Calculated properties

At the r2SCAN+rVV10 level, rhombohedral Ge2BiSbSe5 in R3m shows a formation enthalpy of -0.25 eV/atom. According to vdW-DF-cx, NaRbSe in P4/nmm has a lowest Γ-point phonon frequency excluding acoustic modes (imaginary reported as negative) of -53.17 cm-1.